[r2SCAN+rVV10 with PBEsol's Born charges and ε∞] perovskite CaZrO3, (110) film at -2% biaxial strain, space group Pnma, pseudocubic axes a ≤ b, single domain at 0 K and fixed strain (remark: not checked against measurements): permittivity between fields of ±1 MV/cm (normal to the film) = 29.2, polarization induced by 1 MV/cm (normal to the film) = 2.49 μC/cm², energy density stored at 1 MV/cm (normal to the film) = 1.24 J/cm³
[B2GP-PLYP-D3(BJ)//ωB97X-D3(BJ)] gas-phase ion-pair process e⁻ + BH2(CF3) → BH2⁺ + CF3⁻ + e⁻ (remark: not checked against measurements): thermochemical threshold energy at 0 K = 10.86 eV
[HSE06 ΔSCF on r2SCAN+rVV10 geometries] clean amorphous InGaZnO4 surface, C atom (bonded to 3 H and C) of intact adsorbed EtOH, θ = 0.86 nm⁻² (remark: not checked against measurements; one small patch, and a learned potential made the glass): core-level C 1s binding-energy shift (relative to C bonded to 3 H and C in gaseous EtOH) = 0.17 eV
[PBEsol ΔSCF on r2SCAN+rVV10 geometries] pristine NiSi(010) in the Pnma setting with b as the smallest lattice parameter, C atom (bonded to H and 2 C, and to Si of the surface) of intact adsorbed pyridine, θ = 0.89 nm⁻² (remark: not checked against measurements; the thin slab distorts; the surface is metastable, as it has a lower form): core-level C 1s binding-energy shift (relative to C bonded to H and 2 C in gaseous pyridine, 1.39 and 1.39 Å from its heavy neighbours, after adding the adsorbate-free surface's work function) = -1.25 eV